DFT results

## potassium plumbate in Cmc2_1
r²SCAN results
calculated density: 4.98 g/cm³
E_hull (compound itself excluded from the hull): 28 meV atom⁻¹
cohesive energy per atom: 3.55 eV per atom